{"compound": "VSc4Zr2Te2", "space_group": "Amm2, No. 38", "method": "PBE", "remark": "doubtful: it includes the strain energy of another functional's geometry", "formation energy referenced to the P-62m phases of Zr6VTe2 and Sc6VTe2 [meV per atom]": -29.15}
{"compound": "GePbSi2C3Sn", "space_group": "Pm, No. 6", "method": "PBEsol", "volume per atom [A^3/atom]": 15.8}
{"compound": "Ga4B2Sb3P3", "space_group": "P1", "method": "HSEsol", "remark": "doubtful: the k-points may have missed a band edge, or a crossing of bands", "calculated energy gap [eV]": 0.52}
{"compound": "CoNiSi4", "space_group": "R-3m", "system": "(11-20) surface, 9.4 Å film", "method": "WC", "electronic DOS in a window of about ±0.2 eV centered on the Fermi energy [states/eV per atom]": 0.392}